the WC electrode on the HfO$_2$/SiO$_2$ bilayer (2.6 nm/0.5 nm) with 2 C at the O plane and 1 Y at the cap plane was studied in drift-diffusion with the PBEsol/HSE06 barrier, where its threshold gate voltage equals 0.525 V and its channel charge Q$_{ch}$/q equals 2.52 10¹²/cm².